| Crystal | System | Functional | Remark | Solution energy (taking up monoclinic ZrO2 and giving off monoclinic HfO2) [eV per Zr] | Change in vacuum-level offset upon doping (face nearer the dopants minus far face) [eV] |
|---|---|---|---|---|---|
| a free-standing (001) film of 6 cation layers cut from monoclinic (P21/c) HfO2 | 2×1 cell, bare, doped with 1 Zr for Hf per 53 Å² cell, dopants in the second cation layer | LDA on r2SCAN+rVV10 geometries | not checked against measurements | -0.032 | -0.02 |